Compound	Case	Functional	Remark	log10 of the reactive sticking probability at 300 °C, assuming no blocking by the layer
reaction Ru(cymene)(tmm)* → Ru(cymene)* + tmm* on Ru(0001) precovered with 7.5 CO per nm²	1.59 nm² cell, cymene: p-cymene, tmm: trimethylenemethane	harmonic transition-state theory on optB88-vdW//rev-vdW-DF2	the same calculation in rev-vdW-DF2 missed its lab check on clean surfaces' barriers; the path may rise further; any barrier to entering the layer is left out; only an estimate, as no saddle converged; may be too fast, as any rise to the separated fragments isn't counted	-0.7
formation of 2 NH2* from N2H4* on Mo(110) at a precoverage of 4.5 N(CH3)2 nm⁻²	A = 1.12 nm²	harmonic transition-state theory on rev-vdW-DF2	this method missed its lab check on clean surfaces' barriers; the barrier may be too high, as the path starts above the reactants' lowest state; the layer rearranges into a higher form than its reference, and a lower one may exist; any barrier to entering the layer is left out	-5.0
the reaction RhF6* → RhF5* + F* on Rh(111) precovered with 6.0 NH per nm²	1.01 nm² cell	harmonic transition-state theory on RPBE//rev-vdW-DF2	the layer rearranges into a higher form than its reference, and a lower one may exist; any barrier to entering the layer is left out; may be too fast, as any rise to the separated fragments isn't counted	0.0
the reaction CH3CH(CH3)OH* → CH3C(CH3)OH* + H* on Ir(111) precovered with 2.5 Me-amd per nm²	1.61 nm² cell, Me-amd: N,N'-dimethylacetamidinate	harmonic transition-state theory on optB88-vdW//rev-vdW-DF2	the same calculation in rev-vdW-DF2 missed its lab check on clean surfaces' barriers; any barrier to entering the layer is left out; may be too fast, as any rise to the separated fragments isn't counted	-5.0